{"formula": "cubic gallium monoarsenide", "case": "interstitial manganese", "xc": "DFT (r2SCAN)", "nearest-neighbour Mn–As distance, charge state +2 [Å]": 2.51, "nearest-neighbour Mn–As distance, charge state +1 [Å]": 2.40}